When free-standing wz-GaN(0001) (bulk space group P6_3mc, thickness of 6 cation layers) (2×2 cell, with 3 × (F⁻ added on the positive face and H⁺ added on the negative face) per 35 Å² cell) is calculated with r²SCAN+rVV10 (remark: not checked against measurements), the average cation Bader charge in cation layer 1 (counted from the positive polar surface) is 1.76 e, the average cation Bader charge in cation layer 2 (counted from the positive polar surface) is 1.62 e, the average cation Bader charge in cation layer 3 (counted from the positive polar surface) is 1.62 e, the average cation Bader charge in cation layer 4 (counted from the positive polar surface) is 1.62 e, the average cation Bader charge in cation layer 5 (counted from the positive polar surface) is 1.62 e and the average cation Bader charge in cation layer 6 (counted from the positive polar surface) is 1.63 e. When a Pca2_1 Hf0.5Zr0.5O2 (111) slab in vacuum (2 cation layers) (polar axis c, Hf and Zr in alternate planes, with 1 × (OH⁻ added on the positive face and H⁺ added on the negative face) per 45 Å² cell) is calculated with r²SCAN+rVV10 (remark: not checked against measurements), the average cation Bader charge in cation layer 1 (counted from the positive polar surface) is 2.65 e and the average cation Bader charge in cation layer 2 (counted from the positive polar surface) is 2.64 e. When a Pca2_1 HfO2 (011) slab in vacuum (8 cation layers) (polar axis c, with 4 H2O taken up on each face and 1 × (H⁺ taken off on the positive face and H⁺ added on the negative face) per 37 Å² cell) is calculated with r²SCAN+rVV10 (remark: not checked against measurements), the average cation Bader charge in cation layer 1 (counted from the positive polar surface) is 2.65 e, the average cation Bader charge in cation layer 2 (counted from the positive polar surface) is 2.67 e, the average cation Bader charge in cation layer 3 (counted from the positive polar surface) is 2.66 e, the average cation Bader charge in cation layer 4 (counted from the positive polar surface) is 2.66 e, the average cation Bader charge in cation layer 5 (counted from the positive polar surface) is 2.66 e and the average cation Bader charge in cation layer 6 (counted from the positive polar surface) is 2.66 e. We ran r²SCAN+rVV10 on a free-standing (100) film of 8 cation layers cut from rock salt (Fm-3m) MgO (2×2 cell, with 1 × (O added as a peroxide) on each face per 35 Å² cell) (remark: not checked against measurements) and found that its cation Bader charge averaged over cation layer 1 on both sides (layer 1 = outermost) is 1.68 e, its cation Bader charge averaged over cation layer 2 on both sides (layer 1 = outermost) is 1.67 e, its cation Bader charge averaged over cation layer 3 on both sides (layer 1 = outermost) is 1.67 e and its cation Bader charge averaged over cation layer 4 on both sides (layer 1 = outermost) is 1.67 e. We ran r²SCAN+rVV10 on a free-standing (11-20) film of 10 cation layers cut from wurtzite (P63mc) ZnO (with 1 HF taken up on each face per 29 Å² cell) (remark: not checked against measurements) and found that its cation Bader charge averaged over cation layer 1 on both sides (layer 1 = outermost) is 1.29 e, its cation Bader charge averaged over cation layer 2 on both sides (layer 1 = outermost) is 1.27 e, its cation Bader charge averaged over cation layer 3 on both sides (layer 1 = outermost) is 1.27 e, its cation Bader charge averaged over cation layer 4 on both sides (layer 1 = outermost) is 1.27 e and its cation Bader charge averaged over cation layer 5 on both sides (layer 1 = outermost) is 1.27 e. When an M-phase (P21/c) ZrO2 (001) film with 6 layers of metal ions and vacuum on both sides (with 1 HCl taken up on each face per 27 Å² cell) is calculated with r²SCAN+rVV10 (remark: not checked against measurements; sensitive to the arrangement of H), the mean cation Bader charge QB in cation layer 1 from the higher-vacuum-level side is 2.63 e, the mean cation Bader charge QB in cation layer 2 from the higher-vacuum-level side is 2.67 e, the mean cation Bader charge QB in cation layer 3 from the higher-vacuum-level side is 2.67 e, the mean cation Bader charge QB in cation layer 4 from the higher-vacuum-level side is 2.67 e, the mean cation Bader charge QB in cation layer 5 from the higher-vacuum-level side is 2.67 e and the mean cation Bader charge QB in cation layer 6 from the higher-vacuum-level side is 2.63 e. We ran r²SCAN+rVV10 on a free-standing (0001) film of 2 cation layers cut from hexagonal (P-3m1) La2O3 (indexed on a 3.9 × 3.9 × 6.1 Å cell, bare) (remark: not checked against measurements) and found that its cation Bader charge averaged over cation layer 1 on both sides (layer 1 = outermost) is 2.08 e. We ran r²SCAN+rVV10 on a free-standing (001) film of 10 cation layers cut from rutile (P42/mnm) TiO2 (2×2 cell, with 4 HCl taken up on each face per 84 Å² cell) (remark: not checked against measurements) and found that its cation Bader charge averaged over cation layer 1 on both sides (layer 1 = outermost) is 2.25 e, its cation Bader charge averaged over cation layer 2 on both sides (layer 1 = outermost) is 2.35 e, its cation Bader charge averaged over cation layer 3 on both sides (layer 1 = outermost) is 2.35 e, its cation Bader charge averaged over cation layer 4 on both sides (layer 1 = outermost) is 2.36 e and its cation Bader charge averaged over cation layer 5 on both sides (layer 1 = outermost) is 2.36 e. When a free-standing (100) film of 8 cation layers cut from body-centred tetragonal (P42/mnm) AlN (indexed on a 5.3 × 5.3 × 3.1 Å cell, bare) is calculated with r²SCAN+rVV10 (remark: not checked against measurements), the cation Bader charge averaged over cation layer 1 on both sides (layer 1 = outermost) is 2.39 e, the cation Bader charge averaged over cation layer 2 on both sides (layer 1 = outermost) is 2.42 e, the cation Bader charge averaged over cation layer 3 on both sides (layer 1 = outermost) is 2.42 e and the cation Bader charge averaged over cation layer 4 on both sides (layer 1 = outermost) is 2.42 e.